DFT results

1. amorphous In-Ga oxide (In:Ga = 1:2), O atom (bonded to 1 In and 2 Ga; 2.71 Å from the defect) at an O vacancy (charge 0; the missing O was bonded to 2 In and 2 Ga; nearest metals Ga at 1.5 Å, In at 1.9 Å, In at 2.3 Å, Ga at 2.5 Å and Ga at 3.4 Å): LAK on r²SCAN geometries (remark: such values missed their lab check; a learned potential made the glass) quadrupole coupling C_Q of ¹⁷O 5.48 MHz
2. Si(100)-(2×1), with one NH2 and one H on each dimer, and every NH2 on the same side of the row, intact adsorbed BCl3, coverage 0.85 per nm²: r²SCAN on r²SCAN+rVV10 geometries shift of the vacuum level by the adsorbate (relative to the adsorbate-free surface) 0.54 eV
3. wurtzite aluminum nitride, Pt_Al, most stable geometry for each charge state: DD-r²SCAN (remark: not checked against measurements) lowest principal value of the elastic dipole (positive if it expands the crystal) (charge +1, Fermi level at the valence band top) 6.5 eV, middle principal value of the elastic dipole (positive if it expands the crystal) (charge +1, Fermi level at the valence band top) 8.3 eV, highest principal value of the elastic dipole (positive if it expands the crystal) (charge +1, Fermi level at the valence band top) 8.3 eV
4. (La, Ta) co-doped monoclinic HfO2 (P21/c) with 3.12% La and 3.12% Ta on the cation sites, σ = 0, single SQS configuration, Hf30LaTaO64: HSE06 on r²SCAN+rVV10 geometries (remark: not checked against measurements) highest filled level relative to the polar Pca21 phase's (aligned at the anions) -0.01 eV, lowest empty level relative to the polar Pca21 phase's (aligned at the anions) -0.06 eV
5. monoclinic ZrO2 [P21/c], Ca on Zr's site, net spin 1 μB at charge -1 and 0 μB at charge -2: HISS + one-dimensional multiphonon theory with HSE06 coupling (remark: one charge is never the lowest (negative U); the host also self-traps holes; from an extrapolated curve; near or past the s-wave limit, so it only shows fast capture; such values missed their lab check badly, and real capture can be far faster) direct multiphonon capture cross-section at 300 K (hole capture at charge -2) 2.7e-12 cm²
6. gas-phase reaction MoOCl4 + HF → MoOFCl3 + HCl: ωB97M(2)//PBE0-D3(BJ) (remark: not checked against measurements) reaction enthalpy at 298 K -10.6 kJ/mol
7. unimolecular decomposition of C2F5I(g) to CF3CFI(g) and F(g), parent molecule: pentafluoroiodoethane: B2GP-PLYP-D3(BJ)//ωB97X-D3(BJ) (remark: not checked against measurements) bond dissociation energy at 0 K 4.76 eV
8. (11-23) twin boundary in WC-type WC: r2SCAN (remark: not checked against measurements) grain boundary energy 4.073 J/m², excess volume per area 0.26 Å
9. (0001) face of beta-Si3N4 carrying 6.0 NH2 sites and 6.0 NH sites per nm², band of the N-H stretch of hydrogen-bonded NH bonded to two Si (2 modes per cell) at the reacting site after the step N-H* + SiMe2(NMe2)2 → N-SiMe(NMe2)2* + CH4, 1.5 nm² per periodic cell: r²SCAN+rVV10 (remark: such values missed their lab check in r2SCAN+rVV10; the product may have lower forms) harmonic wavenumber of the band's lowest mode 3322 cm-1, harmonic wavenumber of the band's highest mode 3344 cm-1, harmonic wavenumber (as seen by a field normal to the surface) 3343 cm-1, harmonic wavenumber (as seen by a field parallel to the surface) 3331 cm-1
10. gaseous Se(NHMe), name: (methylamido)selenium: ωB97M-V//ωB97X-D3(BJ) (remark: not checked against measurements) adiabatic ionization energy 8.10 eV
11. R3m InGaZnO4 with 25% of the Zn atoms replaced by Zr (3.1×10²¹ cm⁻³), non-SOC calculation, crystal with distinct Ga and Zn layers, ordered array of charge-neutral dopants, undoped lattice constants from r2SCAN: TASK on r²SCAN geometries (remark: the same calculation in HSE06 missed its lab check) theoretical change in the band gap (undoped host with as many electrons in jellium) -0.173 eV, rise of the absorption edge (undoped host with as many electrons in jellium) 2.518 eV, optical effective mass (undoped host with as many electrons in jellium) 0.762 m_e, unscreened plasma energy (undoped host with as many electrons in jellium) 3.33 eV
12. amorphous In-Ga-Zn oxide (In:Ga:Zn = 1:3:2), O atom (bonded to 1 In, 1 Ga and 1 Zn; 3.52 Å from the defect) at interstitial H (charge -1; as a hydroxyl; nearest metals Ga at 2.4 Å, Ga at 2.5 Å, Zn at 2.6 Å, Zn at 2.7 Å and In at 2.8 Å): r2SCAN (remark: such values missed their lab check; a learned potential made the glass; metals trap two of the electrons, and in HSE06 such forms are almost never as stable as charge +1) quadrupole coupling C_Q of ¹⁷O 4.27 MHz, field-gradient asymmetry η 0.62
13. adsorbate-free cubic-phase TaN(100) with structural distortion, surface Ta atom (bonded to H and 4 N, and to Si of the adsorbate; 0.5 Å below the adsorbate-free surface's top heavy atom; one of 2 alike) beside reacted trisilylamine (split into SiH2 (on N and Ta), 3 × H (on Ta) and H4NSi2 (on N and Ta)), surface coverage 0.65 nm⁻²: RPBE ΔSCF on r²SCAN+rVV10 geometries (remark: its lab check passed, but had no case like this; the thin slab distorts; the surface is metastable, as it has a lower form; the slab is probably too thin, so it may be 0.4 eV off; other products may be lower) core-level Ta 4f7/2 binding-energy shift (relative to the substrate's own line) -0.80 eV
14. rhodium silicide [P2_13], vacancies created by randomly removing Rh atoms, Rh-site fraction 12%, overall site fraction 6.2/100: r²SCAN on PBEsol geometries rough share of the projected density of states at the Fermi level (on Si) 16 %, rough share of the projected density of states at the Fermi level (on Rh) 84 %
15. amorphous mixed oxide of indium, gallium and zinc in the atomic proportions 2:1:2, O atom (bonded to 3 In and 1 Ga; 3.77 Å from the defect) at an O vacancy holding two H (charge +2; as one H on metal and a hydroxyl; the missing O was bonded to 3 In and 1 Ga; nearest metals Ga at 1.8 Å, In at 2.3 Å, In at 2.5 Å, In at 2.5 Å and Ga at 3.6 Å): r2SCAN (remark: not checked against measurements; a learned potential made the glass; without the cell's charged background, about 0.2 eV higher per unit of positive charge; with the core hole its sign may differ) initial-state O 1s binding-energy shift (relative to its element's mean in the defect-free film) 0.09 eV, initial-state O 1s binding-energy shift (relative to the same atom without the defect) 0.10 eV
16. non-crystalline Ga-Zn oxide of metal composition Ga:Zn = 5:1, O atom (neighbours Ga at 1.84 Å (which has 3 O), Ga at 1.87 Å (4 O), Ga at 1.94 Å (5 O); 2.93 Å from the defect) at an O vacancy holding one H (charge 0; as H on metal; the missing O was bonded to 2 Ga and 1 Zn; nearest metals Ga at 1.7 Å, Ga at 1.8 Å, Zn at 2.4 Å, Ga at 2.9 Å and Ga at 3.1 Å): HSE06 on r²SCAN geometries (remark: not checked against measurements; a learned potential made the glass; this form is never the stable one in HSE06) isotropic ¹⁷O hyperfine coupling -38.7 MHz, principal ¹⁷O hyperfine value (smallest in size) -27.4 MHz, principal ¹⁷O hyperfine value (middle in size) -27.8 MHz, principal ¹⁷O hyperfine value (largest in size) -61.1 MHz
17. antiparallel bilayer ZrSe2 sliding from AbC AcB to AbC BaC stacking, with -2% biaxial strain applied, stacking notation starts at the bottom, capitals mark anions: LDA (remark: the same calculation in r2SCAN+rVV10 missed its lab check; rough, as the gap is nearly or fully closed) width of a shear domain wall (Frenkel-Kontorova model) 4.13 nm
18. 3C-silicon carbide, Ni_Si, defect density 1e20 cm-3, -1 charge state, 3 unpaired spins, electron-phonon scattering not included: PBEsol (partly with r²SCAN force constants) + T-matrix and Boltzmann transport (remark: the same calculation in r2SCAN missed its lab check on dopants that give free carriers; the defect's scattering is probably a little low; leaves out scattering by the defect's spin or reorientation; may not be converged in the phonon mesh; from a small supercell, whose images affect the defect strongly) lattice thermal conductivity at 300 K (with only the defect's force-constant change) 324 W/(m K)
19. gaseous Co(CO)2(NO)(N2), name: dicarbonyl(dinitrogen)(nitrosyl)cobalt: PBE0-D3(BJ)//ωB97X-D3(BJ) (remark: not checked against measurements) adiabatic ionization energy 7.64 eV, vertical electron affinity 0.63 eV, adiabatic electron affinity (the anion is in loosely held pieces) 1.27 eV, anion vertical detachment energy (the anion is in loosely held pieces) 2.13 eV
20. gas-phase dissociation Mo(MeCp)(CO) → Mo(CO) + MeCp: B2GP-PLYP-D3(BJ)//ωB97X-D3(BJ) (remark: not checked against measurements; a ground state's spin is unsure; spin-contaminated) bond dissociation energy at 0 K 4.55 eV
21. gas-phase reaction Ni(dmap)2 → NiH(dmap) + CH3N(CH3)CH2C(CH3)O, dmap: 1-dimethylamino-2-propoxide: ωB97M(2)//PBE0-D3(BJ) (remark: not checked against measurements; far from the other functionals; a ground state's spin is unsure) reaction enthalpy at 298 K 287.5 kJ/mol
22. perovskite BaTiO3 with 2 Ti replaced by Hf in a supercell of 8 formula units, single SQS, zero stress, space group Cm, pseudocubic a ≤ b ≤ c: LDA (remark: the same calculation in PBEsol on the r2SCAN+rVV10 structure missed its lab check) optical permittivity along a 5.72, optical permittivity along b 5.72, optical permittivity along c 5.43
23. F_i defect in amorphous In-Ga-Zn oxide, cation ratio In:Ga:Zn = 1:2:1, charge state -1, fluoride ion, bond lengths F–Zn 2.04 Å and F–Ga 2.05 Å: r2SCAN (remark: a learned potential made the glass) highest harmonic wavenumber of the defect's atoms, with the host held 355 cm-1, Bader charge of that F -0.81 e
24. zinc blende Si0.5Ge0.5 [F-43m], Cu_Si, an ordered alloy, charge -2, spin 1/2, about Cs symmetry, nucleus: Ge with 1 Cu at 2.36 Å and 3 Si at 2.38 to 2.41 Å, with the most spin: PBEsol on HSE06 geometries net spin on the atom (in its Voronoi cell) 0.140 electrons